| crystal | symmetry | method | result |
|---|---|---|---|
| Y₂PdTe | R3̄m | r2SCAN+rVV10 | position of the reflectivity dip 590 nm; R_min at the reflectivity dip 22 % |
| KScO₂ | P6₃/mmc | r²SCAN | energy spacing of the two uppermost valence bands 0.00 eV |